{"compound": "pristine Pt(111)", "system": "ordered monolayer of the alkyne C14H26 (R-C≡CH → RCC* + ½ H2, R = dodecyl), molecules packed at 3.75 per nm², 1 to a cell", "method": "r2SCAN+rVV10 on rev-vdW-DF2 geometries", "remark": "not checked against measurements", "reaction energy per molecule relative to the uncoated surface and gas-phase molecules (negative = favorable) [eV]": -2.49, "φ (uncoated substrate) [eV]": 5.84}
{"compound": "gaseous GeMe(OMe)", "system": "name: methoxo(methyl)germanium", "method": "binary-encounter-Bethe (BEB) theory on G0W0 levels//ωB97X-D3(BJ)", "remark": "not checked against measurements", "electron ionization (EI) cross-section peak energy [eV]": 70}
{"compound": "outward diffusion of O at the TiN(100) surface", "system": "O areal density 1.4 nm⁻², from the energetically preferred site 2.15–4.3 Å below the surface to that in the top 2.15 Å", "method": "rev-vdW-DF2", "remark": "not checked against measurements", "overall activation energy (no ZPE) [eV]": 1.97, "ZPE(TS) − ZPE(IS) [eV]": -0.03, "prefactor of the rate constant at 300 °C [s⁻¹]": 8.9e+12}
{"compound": "gaseous IrH(NH2)Cp", "method": "ωB97X-D3(BJ)", "dipole moment [D]": 2.24}
{"compound": "a-InGaO (In:Ga = 1:2)", "system": "O atom (bonded to 1 In and 2 Ga at 1.82 to 2.11 Å), non-defective cell, melt-quench realization 7", "method": "LAK on r2SCAN geometries", "remark": "such values missed their lab check; a learned potential made the glass", "¹⁷O quadrupolar coupling constant C_Q [MHz]": 5.64}
{"compound": "ordered Hf0.5Zr0.5O2", "space_group": "Pc", "system": "La–La complex (LaZr–LaZr), polar orthorhombic phase, Hf and Zr in alternate (001) planes, charge -1, spin 1/2, about C1 symmetry, nucleus: La with 8 O at 2.23 to 2.97 Å, part of the defect, 5.79 Å from the atom with the most spin", "method": "PBEsol on HSE06 geometries", "remark": "this charge is never the stable one", "Voronoi atomic spin population ρ [electrons]": 0.000}
{"compound": "3C-SiC (F-43m) with S on 3.12% of the Si sites (1.5×10²¹ cm⁻³)", "system": "periodic array of neutral dopants, at the undoped r2SCAN lattice, site symmetry 3m, no spin-orbit coupling", "method": "TASK on r2SCAN geometries", "remark": "not checked against measurements", "theoretical bandgap of the undoped material [eV]": 1.990, "theoretical E_g between filled and empty bands (doped supercell, sampled k-points) [eV]": 0.560}
{"compound": "a free-standing (001) film of 6 cation layers cut from monoclinic (P21/c) HfO2", "system": "2×1 cell, bare, doped with 1 Mg for Hf and 1 O vacancy per 53 Å² cell, dopants in the middle layers", "method": "one-shot HSE06 on r2SCAN+rVV10 orbitals and geometries", "remark": "not checked against measurements; the k-mesh can miss a band edge", "ionization energy of the surface with the higher vacuum level [eV]": 8.18, "ionization energy (IE) on the side with the lower vacuum energy [eV]": 7.56, "E_EA on the high-vacuum-level side of the film [eV]": 3.42, "electron affinity of the surface with the lower vacuum level [eV]": 2.80, "theoretical energy band gap (counting any surface states) [eV]": 4.8}
{"compound": "pristine Ti(0001)", "system": "N atom (in C5H14NSi; bonded to 2 C and Si, and to Ti of the surface) of reacted SiMe3(NMe2) (split into C5H14NSi (on Ti) and H (on Ti)), 0.84 nm⁻² coverage", "method": "RPBE ΔSCF on r2SCAN+rVV10 geometries", "remark": "not checked against measurements; other products may be lower", "core-level N 1s binding-energy shift (relative to N bonded to 2 C and Si in gaseous SiMe3(NMe2), after adding the adsorbate-free surface's work function) [eV]": 0.04}
{"compound": "gas-phase reaction Ni(tmeda)Cl2 + Cl → Ni(CH3N(CH2)CH2CH2N(CH3)CH3)Cl2 + HCl", "system": "tmeda: tetramethylethylenediamine", "method": "ωB97X-D3(BJ)", "r(Cl–H) for the bond formed in the second product [Å]": 1.28, "MBO(Cl–H) for the new bond in the second product": 0.99, "charge on the chlorine centre in the second product by Hirshfeld partitioning [e]": -0.13}
{"compound": "single adatom of Co on Al(111) with one quarter of its top-layer sites taken by Si", "method": "r2SCAN+rVV10", "remark": "not checked against measurements; the adatom is metastable, as it's lower once it enters or rearranges the surface; it's partly embedded in the top layer; the added element's arrangement is assumed", "adatom migration barrier for hopping in the most favorable direction [eV]": 1.045, "activation energy for adatom exchange with a surface atom [eV]": 0.038}
{"compound": "GaAs", "system": "Au in an interstitial position (Au_i), charge +1, atom: As with 4 Ga at 2.45 to 2.67 Å and 1 Au at 2.55 Å, 2.5 Å from the defect", "method": "DFT (r2SCAN)", "ground-state Bader charge of As [e]": -0.58, "Δq_Bader(As) relative to the pristine bulk [e]": 0.09}
{"compound": "reaction CuI* → Cu* + I* on Al/Cu-terminated η2-CuAl(001) (axes b < c < a)", "method": "rev-vdW-DF2", "remark": "the saddle has no imaginary mode on a rigid slab", "d(Cu–I) at the transition state for the bond being cleaved [Å]": 4.05, "total net Bader charge of the adsorbed species in the TS geometry [e]": -1.41, "ZPE difference between transition state and initial state [eV]": -0.01}
{"compound": "α-Al2O3", "space_group": "R-3c", "system": "interstitial Ta, charge +1, spin 1, about S6 symmetry, nucleus: Al with 6 O at 1.82 to 2.01 Å, 2.87 Å from the atom with the most spin, mean of 6 alike", "method": "DD-PBE0 on HSE06 geometries", "Voronoi atomic spin population ρ [electrons]": 0.010}
{"compound": "shorted thin-film capacitor of wurtzite-structured Zn0.67Mg0.33O(0001) with Hf-terminated HfN(111) as top and bottom electrodes", "system": "monodomain film with 8 cation planes, chemically ordered with the minority cation in zigzag chains, lattice mismatch taken up by straining the rocksalt HfN", "method": "r2SCAN+rVV10", "remark": "not checked against measurements; an interface reacted; carriers spilled into the film in r2SCAN+rVV10, so barriers and fields reflect a pinned band edge, not the interface", "polarization along the film normal for the mid-film geometry at zero electric field, with respect to the layered hexagonal structure [μC cm⁻²]": 79.4, "D (mid-film) [μC cm⁻²]": 77.5}
{"compound": "4H-SiC", "system": "P–Ti complex (PSi–TiSi), 4H polytype, charge +1, on the Si site with 4 C at 1.88 to 1.89 Å, atom: Ti with 4 C at 1.99 to 2.05 Å, part of the defect", "method": "DFT (r2SCAN)", "ground-state Bader charge of Ti [e]": 1.77}